Q: What does rev-vdW-DF2 give for an isolated Co adatom on clean β-Si$_3$N$_4$(0001) (unreacted on the surface) (remark: the same calculation in r2SCAN+rVV10 missed its lab check; the surface is metastable, as it has a lower form)?
A: The binding energy against the free atom (positive if bound) is 4.53 eV.

Task: estimate the r²SCAN+rVV10 result for the reaction Mo(cht)(CO)3 → C10H7MoO3* + H* (by C-H scission; Mo(cht)(CO)3 = tricarbonyl(cycloheptatriene)molybdenum) on clean Ru(0001) (lateral cell area: 1.01 nm²) (remark: this method missed its lab check on barriers).
Answer: transition-state energy (relative to the separated reactants) -4.18 eV